Simulation summary

CoCuNiSn2 [P3m1] was studied in MACE-MPA-0 (machine-learned potential), where its formation energy per atom equals 0.02 eV/atom.
Within HSE06, CsInTe [Cmcm] (remark: doubtful: it includes the strain energy of another functional's geometry) is found to have a formation energy per atom of -0.77 eV/atom.
Re2S6SeTa2Te [Cm] was studied in r2SCAN+D3(BJ), where its formation energy per atom equals -0.83 eV/atom.
InO3Sn [P-31m] was studied in PBEsol, where its formation energy per atom equals -1.48 eV/atom.
Within r2SCAN+D3(BJ), Mo2NbSe8V [Pmm2] is found to have a formation energy per atom of -0.80 eV/atom.
Cd2PbSeTe2 [P3m1] was studied in LDA (remark: doubtful: it includes the strain energy of another functional's geometry), where its formation energy per atom equals -0.25 eV/atom.
CoFe6 [R-3m] was studied in BEEF-vdW (remark: doubtful: it includes the strain energy of another functional's geometry), where its formation energy per atom equals -0.01 eV/atom.
Cd10SSeTe8 [C2/m] was studied in r2SCAN (remark: doubtful: it includes the strain energy of another functional's geometry), where its formation energy per atom equals -0.41 eV/atom.
NNiScSe [P4/mmm] was studied in r2SCAN-L (remark: doubtful: it includes the strain energy of another functional's geometry), where its formation energy per atom equals -0.71 eV/atom.
C3CrNb4Ta [Cm] was studied in SevenNet-0 (machine-learned potential), where its formation energy per atom equals -0.42 eV/atom.
C8H6Te2 [P21/c] was studied in r2SCAN+D3(BJ), where its formation energy per atom equals 0.18 eV/atom.
Within r2SCAN, AsB4BiSb2 [Amm2] is found to have a formation energy per atom of 0.40 eV/atom.